First-principles data

r²SCAN gives Ga on the Al site (next to 8 Al and 4 Nb) in Ti2NbAl5 (space group I4/mmm, tetragonal) (1 in 25) a lattice constant a of 3.932 Å, a lattice constant c of 16.42 Å, a mean distance from the doped site to its 12 nearest neighbours of 2.842 Å and a change in volume per atom of -0.027 %.
HSE06 predicts that ScHfN (11-20) (space group P3m1, trigonal) (4.8 Å film) has a density of states within about 0.2 eV of the Fermi level of 0.616 states/eV per atom.
rVV10 predicts that a freestanding sheet of ordered WSe0.5Te1.5 (space group Cm, monoclinic) (4 layers) (remark: doubtful) has an electron affinity of 3.70 eV.
LDA gives Cd6S5Se (space group Cm, monoclinic) a mean electron mass of 0.10 electron masses.
PBEsol predicts that Al on the Sn site (site 3 of 8) in ordered Sn0.5Ge0.4375Si0.0625 (space group P1, triclinic) (1 in 16) has a substitution energy of -0.02 eV.
r²SCAN predicts that the (110) surface of CrRh4 (space group I4/m) (12.6 Å film) (remark: doubtful: it includes the strain energy of another functional's geometry) has a surface energy of 2.73 J/m².
r²SCAN predicts that S on the C site in Hf2TlC MAX phase (25% S) has a density of states within about 0.4 eV of the Fermi level of 0.344 states/eV per atom.
PBEsol gives SrHg2InSb (space group C2/m) a volume of 27.1 Å³ per atom.
LDA predicts that Cu2SiTe4 (space group I-42m, tetragonal) has a density of states within about 0.4 eV of the Fermi level of 0.603 states/eV per atom.
r²SCAN gives Ga on the Al site (site 1 of 3) in Sr2MgIn3Al4 (space group P-4m2, tetragonal) (1 in 16) a substitution energy of -0.15 eV.
r²SCAN+rVV10 predicts that Na on the Sn site (3-fold site) in Sn3O4 (space group P21/c, monoclinic) (1 in 12) has a substitution energy of 1.00 eV.
vdW-DF2 gives the (001) surface of Ni2Cu (space group I41/amd) (10.5 Å film) a density of states within about 0.2 eV of the Fermi level of 1.181 states/eV per atom and a largest spin moment on one atom of 0.569 μB.
PBEsol gives a (110)-oriented film of ScZrPtPd (about 9 Å thick, with Ag for the outermost Pd) a theoretical band gap of 0.00 eV.
HSE06 predicts that a neutral missing La atom (next to 3 F) in La2Se2HF (space group P-6m2, hexagonal) (24-atom cell) (remark: doubtful: the cells may be in different spin or electronic states, so their differences needn't come from the stated change) has a theoretical widest gap near the Fermi level of 2.632 eV.
HSE06 gives ordered In1.5Al0.5O3 (space group P-6m2, hexagonal) an energy of formation of -1.91 eV per atom.
vdW-DF-cx gives In on the Cu site in SrCu3O4 (space group Pm-3n, cubic) (1 in 12) (remark: doubtful: it includes the strain energy of another functional's geometry) a substitution energy of -1.31 eV.
PBEsol predicts that a neutral Ti-on-Fe antisite in Ti2FeRh2CuAl2 (space group P-4m2, tetragonal) (32-atom cell) has a density of states within about 0.4 eV of the Fermi level of 0.518 states/eV per atom, a spin polarisation near the Fermi level of 3.14 %, a net spin moment of the cell of 1.144 μB and a largest spin moment on one atom of 0.593 μB.
HSE12s gives Cu2HgGeSSe3 (010) (space group Cm, monoclinic) (8.0 Å film) (remark: doubtful: it includes the strain energy of another functional's geometry) a surface energy of 0.40 J/m².
PBEsol+D3 predicts that a freestanding sheet of GaBNP has a theoretical widest gap near the Fermi level of 1.404 eV and a theoretical gap between filled and empty levels of 1.404 eV.
vdW-DF-C09 gives Ru on the Ta site in monoclinic Ba2BiTaO6 (1 in 4) a net spin moment of the cell of 3 μB and a largest spin moment on one atom of 1.855 μB.
LMBJ gives Ni on the Mg site in MgCu2SiS4 (space group Pmn21, orthorhombic) (1 in 4) a net spin moment of the cell of 2 μB and a largest spin moment on one atom of 1.510 μB.
HSE06 gives a neutral missing Al atom (site 1 of 3) in Sr2Zn3Al4Si (space group P-4m2, tetragonal) (30-atom cell) a density of states within about 0.4 eV of the Fermi level of 0.312 states/eV per atom.
r²SCAN+D3(BJ) predicts that RbScHgBr6 (space group P312, trigonal) has a mean electron mass of 0.73 electron masses.
MVS gives CrPd4 (110) (space group I4/m, tetragonal) (4.3 Å film) (remark: not the ground state) a work function of 4.60 eV.
MACE-MPA-0 (machine-learned potential) predicts that NaLaSn2O6 (space group P4/mmm, tetragonal) has a volume of 13.6 Å³ per atom.
HSE06 gives InAl2As3 (110) (space group Cmc21, orthorhombic) (12.3 Å film) a theoretical band gap of 2.07 eV.
LDA predicts that a neutral missing Hg atom (site 2 of 2) in CdHg2Zn3Te6 (space group Cm, monoclinic) (36-atom cell, from the pure elements) (remark: doubtful: it includes the strain energy of another functional's geometry) has a defect formation energy of 2.02 eV.
r²SCAN+D3(BJ) predicts that In on the Sn site in TiSnTaSe6 (space group P3m1, trigonal) (1 in 4) has a substitution energy of 0.03 eV.
PBEsol predicts that Pb4Cd2S3Se3 (space group C2/m) has a bulk modulus of 61 GPa.
HSE06 gives a neutral Au-on-In antisite in ordered AuIn0.5Al1.5 (space group P-4m2, tetragonal) (24-atom cell) a density of states within about 0.4 eV of the Fermi level of 0.277 states/eV per atom.
r²SCAN gives ZrCoBi (space group F-43m) a bulk modulus of 130 GPa.
PBEsol predicts that vanadium on the Ta site in a sheet of Hf2TaS3Se3 (25% V) has a height between the outermost atoms of 3.089 Å, a mean distance from the doped site to its 6 nearest neighbours of 2.514 Å and a change in area per atom of 0.561 %.